compound	system	method	remark	result
adsorption system of W(CO)$_6$ on hydroxylated HfO$_2$(-111) (monoclinic phase), 2.3 terminal and 2.3 bridging OH nm^-2	0.76 intact molecules per nm²	r2SCAN+rVV10	a bond of the surface opens	shortest bond from adsorbate O to surface Hf 2.22 Å; shortest bond from adsorbate C to surface O 1.32 Å; shortest hydrogen bond (O-H···O, from the surface's H to the acceptor) 2.07 Å; largest change in W-C bond length on adsorption 0.163 Å; largest change in C-O bond length on adsorption 0.137 Å
the reaction Sc(CH3NC(CH3)NCH2)Cp2* → ScCp2* + CH3NC(CH3)NCH2* on Al/Sc-terminated Al3Sc(111)	-	rev-vdW-DF2	the barrier may be far too high, as the path may not begin at the reactant's lowest pose	Sc-N distance in the transition state (breaking bond) 3.06 Å; magnitude of the transition state's imaginary frequency (rigid slab) 45 cm-1; net Bader charge on the adsorbate in the transition state -1.40 e; zero-point correction to the forward barrier 0.00 eV
acetylacetone (enol) adsorbed on bare Si(100), with buckled dimers (p(2×2))	0.85 intact molecules per nm²	RPA+rSE@PBEsol//r2SCAN+rVV10	the same calculation in CCSD(T)-corrected RPA+rSE missed its lab check; at best metastable, as a reacted form is lower in r2SCAN+rVV10	adsorption energy (negative if bound) -2.66 eV
W interstitial impurity inside a free-standing trigonal-prismatic (2H) WS$_2$ monolayer	-	HSE	the same atoms are lower as another defect; not checked against measurements	binding energy of the free neutral atom to the sheet (positive if bound) 1.76 eV
bare Mo(110)	C atom (bonded to H, 2 C and Ru, and to Mo of the surface; one of 2 alike) of intact adsorbed RuCp2, coverage 0.89 per nm²	RPBE ΔSCF on r2SCAN+rVV10 geometries	not checked against measurements; partly dissociated, with a bond stretched by over 18%	core-level C 1s binding-energy shift (relative to C bonded to H, 2 C and Ru in gaseous RuCp2, after adding the adsorbate-free surface's work function) -1.23 eV
amorphous In-Ga-Zn oxide (In:Ga:Zn = 4:2:3)	In atom (bonded to 5 O; 3.49 Å from the defect) at an O vacancy holding one H (charge +1; as H on metal; the missing O was bonded to 3 In and 1 Zn; nearest metals In at 2.1 Å, In at 2.3 Å, Zn at 2.4 Å, In at 2.7 Å and Zn at 3.1 Å)	r²SCAN	such values missed their lab check, which had only other elements; a learned potential made the glass	quadrupole coupling C_Q of ¹¹⁵In 136 MHz; field-gradient asymmetry η 0.75
a-HfO$_2$/a-SiO$_2$ interface with a nearby oxygen vacancy	0.3 Å into the amorphous HfO2 from interface 1, total charge 0, reaction: the O vacancy + H2 → 2 H on its cations	HSE	one path at one site in one model; the H2 is bound to the site; not checked against measurements	reverse barrier 1.40 eV
BN on Si-terminated RhSi(011) in the MnP structure, indexed with b < a < c	-	RPBE//rev-vdW-DF2	the same calculation in rev-vdW-DF2 missed its lab check	formation energy (against BH3(g), NH3(g) and H2(g)) 0.13 eV
otherwise hydrogen-covered 4H-SiC(11-20)	reaction H(g) + CH3* → CH4(g) (abstraction by a radical) at a surface Si atom, H on an adjacent C, 1.07 nm² surface cell	ωB97M-V//r2SCAN+rVV10	not checked against measurements	reaction energy (from the separated reactants to the separated products) -0.82 eV
H interstitial near the amorphous ZrO$_2$/amorphous SiO$_2$ interface	host a-ZrO$_2$, depth from interface 1: 4.6 Å, bonded neighbors: 1 O at q = +1, 3 Zr at q = -1	r²SCAN	one site in one model; a metastable level in HSE06; the H stays a proton, with its electrons on the stack's own atoms; its depth differs with its charge; the same calculation in HSE06 missed its lab check	transition level above valence band of amorphous ZrO2 (0/-1) 1.14 eV
gas-phase reaction TaCl4(OPh) → TaCl4 + OPh	-	a collision-limit estimate on ωB97M(2)//PBE0-D3(BJ)	not checked against measurements	log10 of an upper bound on the high-pressure rate constant in s⁻¹ (200 °C) -16.3; log10 of an upper bound on the high-pressure rate constant in s⁻¹ (300 °C) -10.0; log10 of an upper bound on the high-pressure rate constant in s⁻¹ (400 °C) -5.7
bare Al(111)	surface Al atom (bonded to 6 Al, and to Cl and Ti of the adsorbate; 0.3 Å above the adsorbate-free surface's top heavy atom; one of 2 alike) beside intact adsorbed TiCl4, coverage 0.91 per nm²	RPBE ΔSCF on r2SCAN+rVV10 geometries	its lab check passed, but had no case like this	core-level Al 2p3/2 binding energy (from the Fermi level, calibrated to one measured line) 73.13 eV; core-level Al 2p3/2 binding-energy shift (relative to the substrate's own line) 0.49 eV